* SnTiSr2O6 (P4/mmm, No. 123): PBEsol volume 12.6 Å³/atom